DFT results

Calculations on trigonal Fe<sub>3</sub>Co<sub>2</sub>Ni intermetallic in P-3m1, no. 164 with EAM (force field) yield a Voigt–Reuss–Hill shear modulus of 59.23 GPa, a Young's modulus (Voigt–Reuss–Hill average) of 158.9 GPa, a single-crystal elastic constant C11 of 294.2 GPa, a single-crystal elastic constant C12 of 120.9 GPa, a single-crystal elastic constant C13 of 86.88 GPa and a single-crystal elastic constant C33 of 330.0 GPa. With DFT-r2SCAN, we obtain for rock-salt SnSe a Voigt–Reuss–Hill shear modulus of 32.29 GPa, a Young's modulus (Voigt–Reuss–Hill average) of 80.79 GPa, a single-crystal elastic constant C11 of 137.5 GPa, a single-crystal elastic constant C12 of 12.28 GPa, a single-crystal elastic constant C44 of 20.03 GPa and a Poisson's ratio (Voigt–Reuss–Hill average) of 0.251. As measured, SnSe (α, Pnma) has a shear modulus of 16 GPa, a Young's modulus of 39 GPa and a Poisson's ratio of 0.22. With PET-MAD-S 1.6 (machine-learned potential), we obtain for trigonal hafnium molybdenum nitride (Hf<sub>2</sub>MoN<sub>3</sub>) in P-3m1, no. 164 a Voigt–Reuss–Hill shear modulus of 95.51 GPa, a Young's modulus (Voigt–Reuss–Hill average) of 253.4 GPa, a single-crystal elastic constant C11 of 360.9 GPa, a single-crystal elastic constant C12 of 196.2 GPa, a single-crystal elastic constant C13 of 173.0 GPa and a single-crystal elastic constant C33 of 383.2 GPa. Calculations on tetragonal tantalum sulfide (Ta<sub>2</sub>S<sub>5</sub>) in I4/mmm, no. 139 with PET-MAD-S 1.6 (machine-learned potential) yield a Voigt–Reuss–Hill shear modulus of 22.76 GPa, a Young's modulus (Voigt–Reuss–Hill average) of 60.94 GPa, a relative energy vs. the C2/m polymorph of 202.0 meV atom⁻¹, a Poisson's ratio (Voigt–Reuss–Hill average) of 0.339, a longitudinal sound speed in the polycrystalline material of 5.050 km s⁻¹ and a polycrystalline transverse sound velocity of 2.491 km s⁻¹. Calculations on wurtzite InSb in P6<sub>3</sub>mc, no. 186 with PBE+D3(BJ) (remark: doubtful) yield a Voigt–Reuss–Hill shear modulus of 17.45 GPa, a Young's modulus (Voigt–Reuss–Hill average) of 45.92 GPa, a single-crystal elastic constant C11 of 65.48 GPa, a single-crystal elastic constant C12 of 35.25 GPa, a single-crystal elastic constant C13 of 22.15 GPa and a single-crystal elastic constant C33 of 84.02 GPa. Measurements on InSb (zincblende, F-43m) find a shear modulus of 24.2 GPa (isotropic polycrystal average) and a Young's modulus of 61.9 GPa (isotropic polycrystal average). With MACE-MPA-0 (machine-learned potential), we obtain for Ba3ZrTi2O9 in P-3m1 a Voigt–Reuss–Hill shear modulus of 93.16 GPa, a Young's modulus (Voigt–Reuss–Hill average) of 233.4 GPa, a single-crystal elastic constant C11 of 285.9 GPa, a single-crystal elastic constant C12 of 96.90 GPa, a single-crystal elastic constant C13 of 91.25 GPa and a single-crystal elastic constant C33 of 284.5 GPa. Calculations on monoclinic ruthenium tantalum niobium oxide (RuTaNbO<sub>6</sub>) in C2/m, no. 12 with SevenNet-0 (machine-learned potential) yield a Voigt–Reuss–Hill shear modulus of 61.38 GPa, a Young's modulus (Voigt–Reuss–Hill average) of 168.5 GPa, a Poisson's ratio (Voigt–Reuss–Hill average) of 0.373, a longitudinal sound speed in the polycrystalline material of 6.401 km s⁻¹, a polycrystalline transverse sound velocity of 2.884 km s⁻¹ and a θ<sub>D</sub> from the mean sound velocity of 425.7 K. With MACE-MPA-0 (machine-learned potential), we obtain for orthorhombic Ag<sub>6</sub>AlPb intermetallic in Pmm2, no. 25 a Voigt–Reuss–Hill shear modulus of 16.66 GPa, a Young's modulus (Voigt–Reuss–Hill average) of 46.13 GPa, a Poisson's ratio (Voigt–Reuss–Hill average) of 0.384, a longitudinal sound speed in the polycrystalline material of 3.034 km s⁻¹, a polycrystalline transverse sound velocity of 1.315 km s⁻¹ and a θ<sub>D</sub> from the mean sound velocity of 165.8 K.